Compound & Space group & Case & Functional & Remark & Result \\
\hline
WSi$_2$ & I4/mmm & diffusion of interstitial Li & optB86b-vdW on r2SCAN geometries & not checked against measurements; may not be converged with the cell's size & formation energy of the highest transition state for Li migration, referenced to bulk Li 5.57 eV \\
H-terminated Si$_{0.5}$Ge$_{0.5}$(100)-(2×1) (one H per dimer atom) & - & C atom (bonded to 2 N, and to Si of the surface) of intact adsorbed 1,3-dimethylimidazol-2-ylidene, surface coverage 0.82 nm⁻² & r2SCAN ΔSCF on r2SCAN+rVV10 geometries & not checked against measurements; one random arrangement of the alloy; at best metastable, as a reacted form is lower; a bond of the surface opens; less sure, as electrons probably drifted into a level that the hole pulls down & core-level C 1s binding-energy shift (relative to C bonded to 2 N in gaseous IMe) 1.75 eV; final-state (screening) part of the C 1s shift (relative to C bonded to 2 N in gaseous IMe) -2.04 eV \\